rhombohedral Na3Tl3CoO8 (space group No. 166) by r2SCAN meta-GGA -> distance between the nearest cobalt and oxygen atoms 1.91 Å, distance between the nearest thallium and oxygen atoms 2.26 Å, distance between the nearest sodium and oxygen atoms 2.39 Å
monoclinic Dy2(SO3)2(SO4)·2H2O (space group No. 15) by r2SCAN meta-GGA -> C44 27.3 GPa, C55 24.3 GPa, C66 35.7 GPa, C15 3.0 GPa, C25 0.0 GPa, C35 -28.7 GPa